## amorphous HfO2 with 6.7 OH per nm², reaction O-H* + TiCl4 → O-TiCl3* + HCl, 1.19 nm² cell, gas at 10 Pa
transition-state theory on rev-vdW-DF2//r²SCAN+rVV10 results
remark: this method missed its lab check on sticking probabilities; includes a surface proton's move; one patch of a glass that a learned potential made; the adsorbed molecule has a nearly broken bond
Arrhenius activation energy of the reaction from the adsorbed state (250 °C): 0.62 eV
log10 of the rate constant of the reaction from the adsorbed state in s⁻¹ (250 °C): 6.9

## alpha-quartz silicon(IV) oxide in P3₂21, B_Si–C_O, charge 0, spin 1/2, about C1 symmetry, nucleus: Si with 3 O at 1.62 to 1.63 Å and 1 C at 1.85 Å, 1.85 Å from the atom with the most spin
DFT-HSE06 results
net spin on the atom (in its Voronoi cell): 0.032 electrons
net s spin on the atom (in its PAW sphere): -0.006 electrons
net p spin on the atom (in its PAW sphere): -0.001 electrons
net d spin on the atom (in its PAW sphere): 0.011 electrons

## polar orthorhombic (Pca21) HfO2 with Ti on 25% of the cation sites, stress-free, one quasi-random Hf24Ti8O64 cell, uniform polarization reversal with the polar and spacer layers swapping roles
DFT-PBEsol results
remark: the same calculation in r2SCAN+rVV10 missed its lab check; real films switch at far lower fields
intrinsic coercive field from the path's steepest slope (forward): 9.1 MV/cm
intrinsic coercive field from the path's steepest slope (backward): 11.8 MV/cm

## cubic cobalt monoaluminide in Pm3̄m, random substitution of aluminum by cobalt, 11.8 defects per 100 total sites or 24% of Al sites, initial moments parallel, no phonons, isotropic average, spin-up and spin-down conductivities summed
r²SCAN + Kubo-Greenwood on PBEsol geometries results
remark: not checked against measurements; spin mixing could raise it severalfold; functionals differ widely on it; this functional tends to overestimate metals' moments
residual resistivity: 49.6 μΩ cm
residual resistivity per defect concentration: 4.2 μΩ cm per % of sites